crystal; symmetry; case; theory; remark; result
NpMn2Ge2; I4/mmm; -; r2SCAN; "not the ground state; doubtful"; formation energy -0.4 eV per atom
TiZnAl intermetallic; P6₃/mmc, No. 194; -; r2SCAN; -; "lattice constant a 4.251 Å; lattice constant c 5.867 Å; density 5.072 g/cm³; mean distance to the nearest neighbour 2.589 Å"
Co₆NiPd intermetallic; Pm, No. 6; Pm-ordered, unlike-pair fraction 56%; EAM (force field); -; energy relative to the Pmm2 order -1.034 meV/atom
HfZr4Zn5; P4/mmm; -; HSEsol+SOC; -; density of states within about 0.2 eV of the Fermi level 0.186 states/eV per atom
Al1 B2 Ga2 N5; R3m, No. 160; -; PET-MAD-S 1.6 (machine-learned potential); -; bulk modulus 239 GPa
Ba4 I2 Pt1 Se1; P2/m, No. 10; in the Ba₄PtSI₂ lattice; PBEsol; -; density of states within about 0.2 eV of the Fermi level 0.801 states/eV per atom
Be₈CoIrAl₂ intermetallic; P4̄m2, No. 115; pressurized to 6 GPa; mBJ; doubtful; mean electron effective mass 0.38 electron masses
Al1 Sb1 Se1 Zn1; R3m, No. 160; -; PET-OMat-S (machine-learned potential); -; "elastic constant C44 24.89 GPa; Poisson's ratio (Hill average) 0.272; longitudinal speed of sound in a polycrystal 4.307 km/s; transverse speed of sound in a polycrystal 2.411 km/s; elastic Debye temperature 266.0 K"
B2 O6 Pb1 Sr1; R3̄, No. 148; -; HSE06; -; volume 13 Å³ per atom
ScIr2Cd; Fm-3m; -; optB86b-vdW; -; volume 17 Å³ per atom
Ni₇GaAs₂ (nickel gallium arsenide); I4/mmm, No. 139; +1% (001) biaxial strain; mBEEF; -; calculated band gap 0.0 eV
Ta₅Pd intermetallic; C2/m, No. 12; -; HISS; -; density of states within about 0.2 eV of the Fermi level 0.513 states/eV per atom
ordered Mg₀.₅Hg₀.₅GeP₂; I4̄, No. 82; +2.4% [001] uniaxial strain, lateral dimensions fixed; r2SCAN; -; mean electron effective mass 0.11 electron masses
Al1 Ga4 N6 P1; R3, No. 146; -; PBEsol; -; static dielectric constant 24
β-CoGa; -; +3.6% [001] uniaxial strain, lateral dimensions fixed; r2SCAN; doubtful: the average over energy may be far from the value at the Fermi level itself, and can even change the other way; density of states within about 0.2 eV of the Fermi level 0.576 states/eV per atom
CaZr₄N₅ (calcium zirconium nitride); I4/m, No. 87; -; PET-OMat-S (machine-learned potential); -; "elastic constant C44 125.8 GPa; Poisson's ratio (Hill average) 0.220; longitudinal speed of sound in a polycrystal 7.925 km/s; transverse speed of sound in a polycrystal 4.747 km/s; elastic Debye temperature 674.6 K"
cubic V₄GaS₈; -; +0.75% (001) biaxial strain; r2SCAN; -; "density of states within about 0.4 eV of the Fermi level 0.659 states/eV per atom; energy relative to the unstrained cell 0.860 meV/atom; mean in-plane stress, positive in tension 1.104 GPa"
Y₂N₃ (yttrium nitride); P3̄m1, No. 164; -; PBEsol; -; volume 14 Å³ per atom
Hf3Zr3GeSi2; P-62m; -; r2SCAN; -; bulk modulus 136 GPa
NiCN2; P63/mmc; -; vdW-DF-cx; "not the ground state; doubtful"; density of states within about 0.2 eV of the Fermi level 0.363 states/eV per atom
double perovskite Ba2YSbO6; Fm-3m; +2.25% shear strain between [110] and [001]; r2SCAN; -; mean electron effective mass 0.43 electron masses
Ag1 Hg1 I1 S1; Pmma, No. 51; -; GW (G₀W₀@r2SCAN); -; calculated smallest direct gap 2.378 eV
Cs₃Ag₂I (cesium silver iodide); P4/mmm, No. 123; under uniaxial strain of +1.5% in the [100] direction; PBEsol; -; calculated band gap 0.2 eV
Bi1 O2 Sb1 Sr2 Te3; Cm, No. 8; -; SevenNet-l3i5 (machine-learned potential); -; volume 29 Å³ per atom